## PdPt3As8 in R-3
PET-OMAD-S (machine-learned potential) results
shear modulus (Hill average): 71.63 GPa
Young's modulus (Hill average): 182.7 GPa
highest zone-centre vibration of the computed cell: 272.4 cm⁻¹
energy of mixing from PtAs2 and PdAs2 in the Pa-3 structure: -0.933 meV/atom
Poisson's ratio (Hill average): 0.276
longitudinal speed of sound in a polycrystal: 4.816 km/s

## lautite (AsCuS)
TPSS results
density of states within about 0.4 eV of the Fermi level: 0.089 states/eV per atom

## NiPtSi in I$\bar{4}$m2, (100)-oriented surface, 9.7 Å thin film
PW91 results
remark: doubtful: it includes the strain energy of another functional's geometry
surface energy: 1.38 J/m²

## MgO$_{6}$Zn$_{5}$ in P3m1, F$_\text{O}$ (site 2 of 6), 1/18 substitution
LDA results
calculated widest gap near the Fermi level: 0.938 eV
calculated gap between filled and empty levels: 0.000 eV

## InNi$_{2}$Sn in Fm$\bar{3}$m, (110)-oriented surface, 6.7 Å thin film
vdW-DF-C09 results
work function: 4.38 eV

## MoPb$_{2}$ in P6$_{2}$22, (0001)-oriented surface, 7.6 Å thin film
r²SCAN results
surface energy: 0.19 J/m²

## C$_{2}$GeSn$_{3}$ in P3m1
LDA results
density of states within about 0.4 eV of the Fermi level: 0.237 states/eV per atom

## NbS$_{2}$Se$_{2}$W in P$\bar{6}$m2, v$_\text{W}^{0}$, 24-atom supercell, referenced to the pure elements
r²SCAN results
remark: doubtful: it includes the strain energy of another functional's geometry
defect formation energy: 6.09 eV

## GaInN$_{2}$ in P$\bar{4}$m2
SevenNet-l3i5+D3(BJ) (machine-learned potential) results
elastic Debye temperature: 443.1 K

## cubic Cs$_{2}$NaScF$_{6}$ in Fm$\bar{3}$m
rSCAN results
remark: doubtful: it includes the strain energy of another functional's geometry
energy of formation: -3.56 eV per atom

## AgGa$_{2}$LiTe$_{4}$ in I$\bar{4}$, K$_\text{Ag}$, 1/4 substitution
PBE0@PBE results
calculated widest gap near the Fermi level: 2.447 eV
calculated gap between filled and empty levels: 2.447 eV

## In2PSb in P3m1
r²SCAN results
energy of formation: -0.24 eV per atom

## Al$_{9}$NbTaTi in Fmm2, Cd$_\text{Al}$ (next to 8 Al, 1 Nb, 1 Ta and 2 Ti), 1/27 substitution
PET-OMat-S (machine-learned potential) results
substitution energy: 1.22 eV

## orthorhombic BaCl2 in Pnma, (001) surface, 18.7 Å film
r²SCAN results
mean distance to the nearest neighbour: 3.088 Å
distance between the film's outermost nuclei: 17.41 Å
shortest distance between two atoms: 3.035 Å

## CNb in I4/mmm, ε$_{biaxial}$ = +1.6%, strain plane (001)
PBE results
lattice constant a: 3.221 Å
lattice constant c: 4.456 Å

## GeO$_{4}$Si in C222$_{1}$, (110)-oriented surface, 5.1 Å thin film
PBE results
surface energy: 0.53 J/m²